Computed values

## BaHfAsPO8 (Cm)
DFT (r2SCAN) results
remark: doubtful
hole mass (harmonic mean over directions): 3.874 m_e

## K2HgSiTe4 (I-42m, no. 121)
hybrid DFT (HSE06) results
remark: doubtful
hole mass (harmonic mean over directions): 0.748 m_e